Calculated properties

1. RhPd3 [Pmmn]: HSE12s magnetic moment 0.74 μB per atom
2. Ru4IrCo [P3m1], -2.4% axial strain along [11-20] at fixed cross-section: BEEF-vdW magnetic moment 0.24 μB per atom
3. PtNO2F6 [Cmmm], at 8 GPa: HSE06+D3(BJ) magnetic moment 0.10 μB per atom
4. WV3O8 [Immm]: DFT-r2SCAN magnetic moment 0.42 μB per atom
5. TiCoGe [P-62m], at 2.5 GPa: DFT-r2SCAN magnetic moment 0.17 μB per atom
6. Fe3Si4 [C2/m], AFM, alternating (010) planes: BEEF-vdW magnetic moment 0.00 μB per atom
7. MnFe8Pt2Ni [Pmm2]: DFT-r2SCAN magnetic moment 2.27 μB per atom
8. Fe4IrNiGe2 [P-4m2]: OFR2 magnetic moment 1.23 μB per atom
9. Ti2Au3 [Cmcm]: DFT-PBEsol magnetic moment 0.27 μB per atom
10. Hf3VS4Se4 [P-3m1]: r2SCAN+D3(BJ) magnetic moment 0.09 μB per atom
11. MnAsS4 [C2/m], 120° magnetic spiral: DFT-HSE06 magnetic moment 0.00 μB per atom
12. MnCu14Ge [P4/mmm]: mTASK magnetic moment 0.29 μB per atom
13. ZnAg2Mn2O6 [R-3]: DFT-PBEsol magnetic moment 0.55 μB per atom
14. Ti2Si2O7 [C2/m], +2.25% axial strain along [010] at fixed cross-section: MS-B86bl magnetic moment 0.18 μB per atom
15. CsUZrTe5 [Pmma], shear strain of +2.25% between the [001] and [010] directions: PBEsol+SOC (remark: doubtful) magnetic moment 0.17 μB per atom
16. Fe4Co3Ni [I4/mmm]: BEEF-vdW magnetic moment 2.09 μB per atom
17. C8H28F6N2O4V2 [P-1], at 2 GPa: r2SCAN+rVV10 magnetic moment 0.04 μB per atom
18. Fe4PtPdNi2 [Cmmm], at 5 GPa: DFT-HSE06 magnetic moment 1.81 μB per atom
19. AgCoNi2 [Imm2]: DFT-r2SCAN magnetic moment 0.81 μB per atom
20. Co2Se [Cmcm]: DFT (LDA) magnetic moment 0.65 μB per atom
21. V3Co2 [P4/mmm]: DFT-PBEsol magnetic moment 0.61 μB per atom
22. Tl2MnSiS4 [I-42m], with the lattice vectors of Tl2MnSiSe4: DFT-HSE06 magnetic moment 0.00 μB per atom
23. Ce2PdIn8 [P4/mmm], -3% uniaxial strain along [100]: DFT-r2SCAN magnetic moment 0.19 μB per atom
24. Mn3FeCo2Ni6 [Pmm2], -1% isotropic strain within the (001) plane: HISS magnetic moment 1.81 μB per atom